Computed values

BaAg₃Te₃ in P6₃/m, #176 | r2SCAN+rVV10 | modulus of rigidity 5 GPa | Young modulus 15 GPa